Simulation summary

FeReAu2Ga4 (P2/m, #10), 2 + 2 superlattice | PBEsol+DMFT | calculated Eg: 0.00 eV
MnZnMo2O8 (P2, #3), 1 + 1 superlattice | DFT-r2SCAN (remark: doubtful) | calculated Eg: 0.80 eV